Crystal; Space group; Functional; Spin splitting between the valence band edges [eV]; E_CBM(opposite spin) − E_CBM [eV]
triclinic CuTi3V2(PO4)6; P1; r²SCAN+U; 1.12; 0.49